{"formula": "ScAs", "sg": "Fm-3m", "case": "on the lattice of ScP", "xc": "DFT-PBE", "remark": "without LO-TO splitting", "highest Γ-point phonon frequency [cm⁻¹]": 280}
{"formula": "InGaAl8As10 (indium gallium aluminum arsenide)", "sg": "#8", "case": "under biaxial strain of -2% in the (100) plane", "xc": "PET-OMat-S (machine-learned potential)", "strain energy [meV per atom]": 8.239, "mean in-plane stress σ_∥ (positive = tensile) [GPa]": -2.779}
{"formula": "Sr2SnNbO6 (strontium tin niobium oxide)", "sg": "#123", "xc": "DFT (LDA)", "E_form [eV/atom]": -3.0}
{"formula": "NbMoRu6", "sg": "P4/mmm", "case": "+1% biaxial strain in the (001) plane", "xc": "DFT (r2SCAN)", "electronic DOS in a window of about ±0.2 eV centered on the Fermi energy [states/eV per atom]": 1.011, "strain energy [meV per atom]": 3.699, "mean in-plane stress σ_∥ (positive = tensile) [GPa]": 4.089}